Simulation summary

HSE06 run on (11-20)-oriented TiPo surface (P6_3/mmc, No. 194), slab thickness = 9.3 Å finished: density of states within about 0.4 eV of the Fermi level = 0.670 states/eV per atom
MS0 run on Sn4Au2Pd (P-1, No. 2) finished: density of states within about 0.4 eV of the Fermi level = 0.342 states/eV per atom
HSE06 run on AgPd9Pt2 (P4/mmm, No. 123), Ag_{Pd}× center (site 4 of 4), 24-atom host supercell finished: density of states within about 0.4 eV of the Fermi level = 0.973 states/eV per atom
PBEsol run on GaInAl3Pt (I2_12_12_1, No. 24) finished: density of states within about 0.4 eV of the Fermi level = 0.283 states/eV per atom, highest zone-centre vibration of the computed cell = 330.1 cm⁻¹, energy of mixing from PtAl4Ga and PtIn4Ga in the P4/mmm structure = 34.16 meV/atom